## BaMgSbF (space group P4/nmm, #129)
DFT (PBEsol) results
remark: without LO-TO splitting
ω_max(Γ): 287 cm^-1

## ZrMoZn4 (space group F-43m, #216), (111) plane strained biaxially by -0.5%
DFT (PBEsol) results
remark: without LO-TO splitting
ω_max(Γ): 333 cm^-1